Computed values

P-3m1 TiS2(0001) on Pnma SnS(100) by r2SCAN+rVV10 with HSE06 band edges -> valence band offset Ev(TiS2) − Ev(SnS) -0.185 eV, conduction band offset Ec(TiS2) − Ec(SnS) -0.800 eV
Fm-3m SrCl2(110) on Pm-3m SrTiO3(110) by r2SCAN+rVV10 with HSE06 band edges -> valence band offset Ev(SrCl2) − Ev(SrTiO3) -0.747 eV, conduction band offset Ec(SrCl2) − Ec(SrTiO3) 2.56 eV
I41/amd NbBO4(100) on I-42d ZnGeP2(101) by r2SCAN+rVV10 with HSE06 band edges -> valence band offset Ev(NbBO4) − Ev(ZnGeP2) -3.65 eV, conduction band offset Ec(NbBO4) − Ec(ZnGeP2) -1.22 eV
film of tetragonal MgF2(100) on tetragonal LaOF(001) by r2SCAN+rVV10 with HSE06 band edges -> valence band offset Ev(MgF2) − Ev(LaOF) -2.96 eV, conduction band offset Ec(MgF2) − Ec(LaOF) 0.280 eV
Pm-3m SrTiO3(110) on I-42d CuGaS2(101) by r2SCAN+rVV10 with HSE06 band edges -> valence band offset Ev(SrTiO3) − Ev(CuGaS2) -1.96 eV, conduction band offset Ec(SrTiO3) − Ec(CuGaS2) -0.808 eV
film of hexagonal WS2(0001) on tetragonal SrCu2O2(100) by r2SCAN+rVV10 with HSE06 band edges -> valence band offset Ev(WS2) − Ev(SrCu2O2) -0.383 eV, conduction band offset Ec(WS2) − Ec(SrCu2O2) -1.97 eV
film of trigonal MgAl2C2(0001) on trigonal La2O3(0001) by r2SCAN+rVV10 with HSE06 band edges -> valence band offset Ev(MgAl2C2) − Ev(La2O3) 2.77 eV, conduction band offset Ec(MgAl2C2) − Ec(La2O3) 0.0204 eV
film of tetragonal PdSe(100) on cubic AlP(111)A by r2SCAN+rVV10 with HSE06 band edges -> valence band offset Ev(PdSe) − Ev(AlP) 0.650 eV, conduction band offset Ec(PdSe) − Ec(AlP) -0.707 eV
film of rhombohedral RbPrSe2(10-11) on trigonal Ag2BaS2(10-11), lattice match 2 by r2SCAN+rVV10 with HSE06 band edges (remark: 4f levels left out) -> valence band offset Ev(RbPrSe2) − Ev(Ag2BaS2) 0.0464 eV, conduction band offset Ec(RbPrSe2) − Ec(Ag2BaS2) 0.575 eV
film of hexagonal CuScO2(11-20) on cubic Si(110) by r2SCAN+rVV10 with HSE06 band edges -> valence band offset Ev(CuScO2) − Ev(Si) -1.17 eV, conduction band offset Ec(CuScO2) − Ec(Si) 1.37 eV
film of rhombohedral RbDyS2(11-20) on tetragonal TeO2(100) by r2SCAN+rVV10 with HSE06 band edges (remark: 4f levels left out) -> valence band offset Ev(RbDyS2) − Ev(TeO2) 0.822 eV, conduction band offset Ec(RbDyS2) − Ec(TeO2) -0.164 eV
film of trigonal SrMg2Sb2(0001) on tetragonal BaSe3(100) by r2SCAN+rVV10 with HSE06 band edges -> valence band offset Ev(SrMg2Sb2) − Ev(BaSe3) 0.915 eV, conduction band offset Ec(SrMg2Sb2) − Ec(BaSe3) 0.352 eV